A (010) slab of LaIrIn2 in Cmcm was studied in r2SCAN, where its surface formation energy equals 0.91 J/m2.

Within r2SCAN, a (0001) slab of Hf5NiSb3 in P6_3/mcm (no spin) is found to have a surface formation energy of 1.46 J/m2.

Within r2SCAN, a (001) slab of Cu2MgSiS4 in I-42m (remark: may be polar) is found to have a surface formation energy of 1.41 J/m2.

A (100) slab of Ca3Ge2O7 in Cmc2_1 was studied in r2SCAN, where its surface formation energy equals 0.91 J/m2.

Within r2SCAN, a (100) slab of CaGa4O7 in C2/c is found to have a surface formation energy of 1.22 J/m2.

A (11-2) slab of niobium oxide arsenate in C2/c was studied in r2SCAN+rVV10, where its surface formation energy equals 1.07 J/m2.

Within r2SCAN, a (101) slab of TbOsB2 in Pnma is found to have a surface formation energy of 1.90 J/m2.

A (11-20) slab of Fe5Co4Ge in R-3m was studied in r2SCAN, where its surface formation energy equals 2.44 J/m2.

A (210) slab of ordered Mg0.75Cd0.25Se in P-43m was studied in r2SCAN, where its surface formation energy equals 0.74 J/m2.

Within r2SCAN+rVV10, a (010) slab of Hg2BeTe3 in Cc is found to have a surface formation energy of 0.33 J/m2.

A (110) slab of Li4MnSn2Se7 in Cc was studied in r2SCAN, where its surface formation energy equals 0.34 J/m2.

Within r2SCAN+rVV10, a (001) slab of ordered Cd0.75Zn0.25Te in I-42m is found to have a surface formation energy of 0.48 J/m2.

The (011) surface of LiNiPO4 in Cmcm was studied in r2SCAN+U, where its surface formation energy equals 0.92 J/m2.

Within r2SCAN+rVV10, a (001) slab of BaCu2O2 in I4_1/amd is found to have a surface formation energy of 0.95 J/m2.

Within r2SCAN, a (112) slab of MgIn2SnN4 in I-42m (remark: may be polar) is found to have a surface formation energy of 2.12 J/m2.

Within r2SCAN+rVV10, a (103) slab of chalcopyrite MgSnAs2 is found to have a surface formation energy of 0.84 J/m2.